First-principles data

Within r2SCAN+rVV10, AgTe2Y (space group C2/m, #12) is found to have a bulk elastic modulus of 38 GPa.

Within r2SCAN+rVV10, BaO7P2Zn (space group P-1, #2) is found to have a bulk elastic modulus of 69 GPa.

LiMgPd2 (space group Fm-3m, #225) was studied in DFT-r2SCAN, where its bulk elastic modulus equals 94 GPa.

3R-CNb2S2 was studied in r2SCAN+D4, where its bulk elastic modulus equals 69 GPa.

Within r2SCAN+rVV10, MnNa6Te4 (space group P6_3mc, #186) is found to have a bulk elastic modulus of 22 GPa.

Ba2Ti3Nb4O18 (space group P21/c) was studied in DFT-r2SCAN, where its bulk elastic modulus equals 108 GPa.

SSbSc3 (space group Pnma, #62) was studied in r2SCAN+rVV10, where its bulk elastic modulus equals 87 GPa.

Within DFT-r2SCAN, BaGaGe (space group P63/mmc) is found to have a bulk elastic modulus of 46 GPa.

C16IrW15 (space group Fmm2, #42) was studied in DFT-r2SCAN, where its bulk elastic modulus equals 402 GPa.

CoMg2O8V2 (space group Cmce, #64) was studied in r2SCAN+U, where its bulk elastic modulus equals 124 GPa.

Within r2SCAN+rVV10, Al2PSb (space group I-42d, #122) is found to have a bulk elastic modulus of 73 GPa.

La2Ni3Ir (space group R-3m) was studied in DFT-r2SCAN, where its bulk elastic modulus equals 129 GPa.

F4NiSn (space group P-1, #2) was studied in r2SCAN+U, where its bulk elastic modulus equals 38 GPa.

Within DFT-r2SCAN, MnNi6As (space group P4/mmm) is found to have a bulk elastic modulus of 191 GPa.

Within r2SCAN+rVV10, Cu2ZnSiTe4 (space group I-4) is found to have a bulk elastic modulus of 60 GPa.

Within DFT-r2SCAN, Al3Gd3O12Sc2 (space group P1, #1) is found to have a bulk elastic modulus of 199 GPa. Experiment gives Al3Gd3O12Sc2 (garnet, Ia-3d) a bulk modulus of 191.6 GPa.